Calculated properties

SevenNet-0 (machine-learned potential) predicts that Ce₂ZnZrO₆ (space group Fm3̄m, cubic) (remark: without LO-TO splitting) has a highest zone-center phonon frequency of 800 cm-1.
revPBE gives GeSiO4 (space group Cmmm) (on the lattice of TiSiO4) (remark: without LO-TO splitting) a highest zone-center phonon frequency of 786 cm-1.